heterostructure of SiO<sub>2</sub> on 4H-SiC with (1-100) substrate orientation, Si atom (bonded to 4 O at 1.61 to 1.66 Å; 3.1 Å from the defect's centre; 2.0 Å into the amorphous SiO2 from the interface) at a Si dangling bond (backed by three C) (charge -1; 0.2 Å into the 4H-SiC from the interface) in a stack / HSE06 ΔSCF (remark: atoms' shifts narrowly missed their lab check; one small model of the interface; the frozen core made Si's shifts 12% too large in test molecules; includes this model's interface dipole) / Si 2p CLS vs. the mean BE inside defect-free 4H-SiC: 1.18 eV